Calculated properties

tetragonal La3BiThO4Te (space group P4mm) by HSE06 => computed bandgap 0.3 eV
tetragonal AgCdAuGeTe4 (space group I-4) by r²SCAN => magnetic moment per atom 0.0 μ_B/atom
Tb2ScSe3 (space group P-3m1), (01-12) surface by r²SCAN => specific surface energy 0.5 J/m2
tetragonal Au4Be3 (space group P4/mmm) by r²SCAN => E_form -0.1 eV per atom
tetragonal Sc3TiTa2 (space group P4mm), start: r²SCAN by G0W0 from r2SCAN => G0W0 electron lifetime at 2 eV 3.1 fs, inelastic mean free path of electrons at 2 eV from one-shot GW 0.5 nm, G0W0 hole lifetime at 2 eV 2.1 fs, inelastic mean free path (IMFP) of 2 eV holes from G₀W₀ 0.5 nm, inelastic mean free path of electrons at 5 eV from one-shot GW 0.2 nm
monoclinic Lu2Y2HfGe2O12 (space group C2/m), temperature: 300 by Boltzmann equation in PET-MAD, on a structure that the potential relaxed and DFT didn't => mean phonon thermal conductivity κph at 300 K from the Peierls-Boltzmann equation with a learned interatomic potential 10.57 W/(m·K), phonon thermal conductivity in the direction of highest conductivity at 300 K from Boltzmann transport calculations with an ML potential 12.04 W/(m·K), Boltzmann-transport lattice thermal conductivity κl along the poorest-conducting direction at 300 K from a machine-learned force field 8.46 W/(m·K), MLIP-based Boltzmann-transport lattice thermal conductivity anisotropy (highest/lowest direction) at 300 K 1.42, average lattice thermal conductivity without isotope scattering at 300 K from the Boltzmann transport equation with a machine-learned interatomic potential 10.63 W/(m·K), average phonon broadening relative to mode frequency at 300 K from the BTE with a machine-learning force field 1.44 %
rhombohedral MgNiO2 (space group R-3m), temperature: 300 by Boltzmann equation in PET-OMat, on a structure that the potential relaxed and DFT didn't => κC/(κP + κC) at 300 K (phonon BTE, ML potential) 1.00 %, relative weight of the four-phonon channel in the scattering of phonons that carry heat, from MLIP-based Boltzmann transport at 300 K 7.0 %, phonon MFP at 50% of cumulative κL at 300 K from the Boltzmann transport equation with an MLIP 36.7 nm, lattice thermal conductivity along the a axis at 300 K from the Boltzmann transport equation with a machine learning interatomic potential 22.28 W/(m·K), lattice thermal conductivity along the b axis at 300 K from the Boltzmann transport equation with a machine-learning potential 22.28 W/(m·K), c-axis κ_lat at 300 K from Boltzmann transport with a machine-learned force field 18.98 W/(m·K)
ZnGeTeO6 (space group P42nm) by r²SCAN => mean atomic volume 10 Å^3/atom
monoclinic (NF3)2·HF (space group C2) by r2SCAN+rVV10 => density 2.14 g/cc, formation energy ΔEcp relative to the most competing phases 42 meV atom⁻¹, cohesive energy 2.57 eV per atom
InGa (space group P4/mmm), (100) surface by GGA-PBEsol => specific surface energy 0.5 J/m2
orthorhombic CoO(OH) (space group Pnma) by r2SCAN+U => density 5.40 g/cc, formation energy ΔEcp relative to the most competing phases 22 meV atom⁻¹ [experiment: CoO(OH) (NaHF2 type, R-3m): density 4.92 g/cm³ (X-ray density, X-ray powder diffraction)]
orthorhombic Zn2InNS2 (space group Imm2) by HSE06 => computed bandgap 2.0 eV
cubic Mg3Ag (211) surface (space group Pm-3m) by GGA-PBEsol => work function φ 3.8 eV
trigonal AlGe2Si2As (01-11) surface (space group P3m1) by r²SCAN (remark: may be polar) => specific surface energy 1.3 J/m2
hexagonal CaBeSi (space group P63/mmc) by r²SCAN => mean atomic volume 19 Å^3/atom
orthorhombic Ti2O3 (space group Immm), gap: own, wavelength: 380, thickness: 30 by r2SCAN+U => computed blueshift of the optical absorption onset from the electronic band gap 0.52 eV, computed Kane energy parameter of the lowest vertical band-to-band transition 0.00 eV, refractive index at a wavelength of 380 nm 2.76, optical birefringence at 380 nm 0.542
Rb4Mg3Hg3Te8 (space group P-1) by r2SCAN+rVV10 => mean atomic volume 36 Å^3/atom
Mg2Mn3O8 (space group C2/m) by r²SCAN => highest magnetic moment on any atom 2.52 Bohr magnetons, saturation magnetization 0.00 T, min(E_non-FM) − EFM -11 meV per magnetic atom
monoclinic LiCr(TeO3)2 (space group P21) by r2SCAN+U => computed bandgap 3.1 eV
LiBiS2 (space group R-3m), (21-34) surface by r²SCAN => specific surface energy 0.4 J/m2
NbVO5 (space group C2) by r2SCAN+U => E_form -2.6 eV per atom
hexagonal Tm2Re3Os (space group P63/mmc) by r²SCAN => mean atomic volume 18 Å^3/atom
trigonal BaB3N3F2 (space group P-3) by r²SCAN => mean atomic volume 13 Å^3/atom
tetragonal ZnBe4Te5 (space group I-4m2), temperature: 300 by Boltzmann equation in the hybrid HSE06 => average lattice thermal conductivity at 300 K from the Boltzmann transport equation (HSE06) 25.96 W/(m·K), lattice thermal conductivity along the least conductive direction at 300 K (BTE, HSE06) 15.33 W/(m·K), lattice thermal conductivity anisotropy ratio κ_max/κ_min at 300 K (BTE, HSE06) 2.04, HSE06-BTE average phonon linewidth normalized by frequency at 300 K 0.40 %, proportion of lattice thermal conductivity due to interband phonon tunnelling at 300 K (Boltzmann transport, HSE06) 1.00 %